Simulation summary

[SevenNet-l3i5 (machine-learned potential)] Ti2 W1(110) slab (I4/mmm), 13.5 Å film: surface energy = 1.83 J/m2
[r²SCAN] Cd4 Mn1 Se4 Te1 (I-4), neutral selenium vacancy defect, 30-atom cell: net spin moment of the cell = 15 μB, largest spin moment on one atom = 4.482 μB
[PBEsol] TlSbTeO6 (P312): formation energy = -1.16 eV/atom
[TM] mitrofanovite Pt3Te4, cadmium-for-platinum substitution (next to 3 Pt and 3 Te), 1 in 12 (remark: doubtful: it includes the strain energy of another functional's geometry): substitution energy = 1.12 eV
[HISS] Hf1 N3 Nb1 Ta1 (P3m1), neutral hafnium vacancy defect (site 2 of 2), 48-atom cell: density of states within about 0.4 eV of the Fermi level = 0.184 states/eV per atom
[PBEsol] Er1 Ru2 Si2(100) slab (I4/mmm), 6.2 Å film: calculated band gap = 0.00 eV
[N12] Cs2LiCrI6 (P-3m1), Te substituting for I, 1 in 18: net spin moment of the cell = 9.998 μB, largest spin moment on one atom = 2.915 μB
[PBEsol] Mg1 Pt2 Y1, (110)-oriented film, about 7 Å thick, with In for the outermost Mg: mean distance to the nearest neighbour = 2.801 Å, height between the outermost atoms = 5.126 Å, distance from a replaced site to the nearest atom of the rest of the film = 2.827 Å
[HSE06] Cs1 Pr1 S2(11-20) slab (R-3m), 8.4 Å film: largest spin moment on one atom = 1.917 μB
[r²SCAN] Fe3 Ni2 Pd2 Pt1 (Cm), neutral nickel vacancy defect, 32-atom cell: density of states within about 0.4 eV of the Fermi level = 0.673 states/eV per atom, spin polarisation near the Fermi level = -59.98 %, net spin moment of the cell = 45.98 μB, largest spin moment on one atom = 3.271 μB
[HISS] Ga1 N1 O2 Zn2(100) slab (Cmc21), 14.4 Å film: calculated band gap = 3.59 eV
[MACE-MPA-0 (machine-learned potential)] Hf2 Nb1 O8 Sc1 (I-4), neutral oxygen vacancy defect (3-fold site), 24-atom cell, from the pure elements: formation energy = 4.79 eV
[PBEsol] Cl6 Rb2 Tc1 (Fm-3m), neutral technetium vacancy defect, 36-atom cell, from the pure elements: formation energy = 5.38 eV
[r2SCAN+D3(BJ)] Ag1 Cl3 Na2 (C2/m): calculated widest gap near the Fermi level = 3.038 eV, calculated gap between filled and empty levels = 3.038 eV
[WC] As1 Bi1 S6 Sr1 (P312): density of states within about 0.4 eV of the Fermi level = 0.637 states/eV per atom
[r2SCAN+D3(BJ)] PtTa2S2Se4 (C2/m), sheet, 2 layers: cleavage energy = 0.46 J/m2
[HSE06] NiAs-type MgTe (P63/mmc), (11-20) surface, 10.5 Å film: calculated band gap = 1.83 eV; vs experiment: bulk MgTe (phase not stated): band gap 3.5 eV (approximate)
[OFR2] Au2 Mg4 Sn1 (R-3m), lead-for-tin substitution, 1 in 4 (remark: doubtful: it includes the strain energy of another functional's geometry): substitution energy = 0.16 eV
[PET-OMat-S (machine-learned potential)] Al4 Ga1 N5 (Immm): volume = 8.7 Å³/atom
[PBEsol] Mg2PbMnO6 (R3), Sb substituting for Mg (site 1 of 2), 1 in 8 (remark: doubtful: the moment doesn't fit the electron count, so bands are partly filled on this k-mesh): net spin moment of the cell = 9.518 μB, largest spin moment on one atom = 2.312 μB
[HSE06] Ag1 F6 Fe1 K1 (C2), neutral fluorine vacancy defect (site 1 of 3), 27-atom cell, from the pure elements: formation energy = 1.84 eV
[N12] LiIrPb2O6 (R3), neutral Li interstitial, 30-atom cell: density of states within about 0.4 eV of the Fermi level = 0.424 states/eV per atom
[DD-RSH-CAM] ZrSiO4 (I41/amd), Ga substituting for Si, 1 in 6: calculated widest gap near the Fermi level = 6.823 eV, calculated gap between filled and empty levels = 0.000 eV, net spin moment of the cell = 1 μB, largest spin moment on one atom = 0.158 μB; vs experiment: undoped ZrSiO4 (body-centred tetragonal, I41/amd): band gap 6.5 eV (approximate experimental value)
[BEEF-vdW] Au1 Ca2 Cu1 (P4/mmm): density of states within about 0.4 eV of the Fermi level = 0.654 states/eV per atom